CoMoRu3Ti3 in P4mm, #99; r²SCAN (remark: doubtful); volume 14.2 Å³ per atom